Zn on Al's site next to Zn on Al's site in α-Al2O3 (R-3c) (charge 0, spin 1, about Ci symmetry, nucleus: O with 3 Al at 1.85 to 1.93 Å and 1 Zn at 2.10 Å, 2.51 Å from the atom with the most spin, mean of 2 alike) was studied in r2SCAN on HSE06 geometries (remark: HSE06, which gave the structure, may spread the hole too far; in a test radical the isotropic part was over 25% off the all-electron value), where its Fermi contact hyperfine coupling a<sub>iso</sub> of ¹⁷O equals -8.66 MHz and its electron–nuclear dipolar coupling constant T for ¹⁷O (A∥ = A<sub>iso</sub> + 2T) equals -5.56 MHz.
Zirconium-site iridium (Ir<sub>Zr</sub>) in baddeleyite (ZrO<sub>2</sub>) (charge +1, spin 1, about C1 symmetry, nucleus: O with 1 Ir at 1.98 Å and 3 Zr at 2.22 to 2.39 Å, 1.98 Å from the atom with the most spin) was studied in PBEsol on HSE06 geometries (remark: the ground state is unsure), where its Fermi contact hyperfine coupling a<sub>iso</sub> of ¹⁷O equals -3.77 MHz, its electron–nuclear dipolar coupling constant T for ¹⁷O (A∥ = A<sub>iso</sub> + 2T) equals 6.20 MHz, its ¹⁷O C<sub>Q</sub> equals -3.56 MHz and its local spin population from Voronoi analysis equals 0.155 electrons.
Within r2SCAN on HSE06 geometries, the copper-strontium pair (Cu<sub>i</sub>–Sr<sub>Hf</sub>) in monoclinic HfO<sub>2</sub> (P2<sub>1</sub>/c) (charge 0, spin 1/2, about C1 symmetry, nucleus: O with 1 Cu at 1.90 Å, 2 Hf at 2.11 to 2.12 Å and 1 Sr at 2.42 Å, 1.9 Å from the atom with the most spin) (remark: in a test radical the isotropic part was over 25% off the all-electron value) is found to have a Fermi contact hyperfine coupling a<sub>iso</sub> of ¹⁷O of -33.3 MHz and an electron–nuclear dipolar coupling constant T for ¹⁷O (A∥ = A<sub>iso</sub> + 2T) of -18.4 MHz.
The zinc-aluminum pair (Zn<sub>Ga</sub>–Al<sub>Ga</sub>) in β-Ga<sub>2</sub>O<sub>3</sub> (charge +1, spin 1, on the Ga site with 4 O at a mean 1.84 Å and the Ga site with 6 O at a mean 2.00 Å, about C1 symmetry, nucleus: O with 3 Ga at 1.87 to 2.03 Å, 3.91 Å from the atom with the most spin) was studied in r2SCAN on HSE06 geometries (remark: in a test radical the isotropic part was over 25% off the all-electron value), where its Fermi contact hyperfine coupling a<sub>iso</sub> of ¹⁷O equals -31.6 MHz and its electron–nuclear dipolar coupling constant T for ¹⁷O (A∥ = A<sub>iso</sub> + 2T) equals -21.9 MHz.
Within DD-PBE0 on HSE06 geometries, the nitrogen-gallium pair (N<sub>O</sub>–Ga<sub>Hf</sub>) in Hf1 O4 Zr1 (Pc) (polar orthorhombic phase, Hf and Zr in alternate (001) planes, charge +1, spin 1/2, on the O site with 2 Hf and 1 Zr at a mean 2.11 Å, about C1 symmetry, nucleus: O with 2 Zr at 2.03 to 2.16 Å and 1 Hf at 2.10 Å, 2.61 Å from the atom with the most spin) is found to have a Fermi contact hyperfine coupling a<sub>iso</sub> of ¹⁷O of -8.89 MHz, an electron–nuclear dipolar coupling constant T for ¹⁷O (A∥ = A<sub>iso</sub> + 2T) of -5.32 MHz, a ¹⁷O C<sub>Q</sub> of 1.68 MHz and a local spin population from Voronoi analysis of 0.031 electrons.